According to r2SCAN+U, Mg14FeVO16 (space group Pmmm) has a principal component of the electric field gradient at the iron site of 18.1 ×10²¹ V/m², an asymmetry parameter of the electric field gradient at Fe of 0.17, a principal component of the electric field gradient at the vanadium site of -0.69 ×10²¹ V/m², an asymmetry parameter of the electric field gradient at V of 0.08, a V quadrupolar coupling magnitude of 0.862 MHz and a position of the highest-frequency peak in the vanadium NQR spectrum of 0.185 MHz.